optB88-vdW//rev-vdW-DF2 gives the reaction AlH2(N(CH3)3)* → AlH(N(CH3)3)* + H* on Al/Cu-terminated θ-CuAl2(101) (remark: this method puts whole depositions too far uphill) a reaction energy (each species adsorbed separately) of -0.15 eV.
ωB97M-V//ωB97X-D3(BJ) predicts that gaseous AsMe2(NHtBu) (name: (tert-butylamino)dimethylarsine) has a change in the cation's energy on relaxing from the neutral's geometry of -0.92 eV.
r2SCAN meta-GGA predicts that an O atom (bonded to 2 In and 2 Zn; 3.47 Å from the defect) at an O vacancy (charge 0; the missing O was bonded to 5 Zn; nearest metals Zn at 1.7 Å, Zn at 1.8 Å, Zn at 2.0 Å, Zn at 2.1 Å and Zn at 2.5 Å) in amorphous In-Zn oxide (In:Zn = 1:2) (remark: not checked against measurements; a learned potential made the glass; it may ionize in a larger cell; with the core hole its sign may differ) has an initial-state O 1s binding-energy shift (relative to its element's mean in the defect-free film) of -0.12 eV and an initial-state O 1s binding-energy shift (relative to the same atom without the defect) of -0.24 eV.
rev-vdW-DF2 gives a 6-atom Mo cluster on bare monoclinic WO3(001) (lowest form found, unreacted with the surface) (remark: the same calculation in r2SCAN+rVV10 missed its lab check; an atom lies within the surface) an energy per atom relative to the bulk metal of 1.65 eV, a binding energy per atom against free atoms (positive if bound) of 5.11 eV and an energy to split into adsorbed clusters of 4 and 2 atoms of 0.38 eV.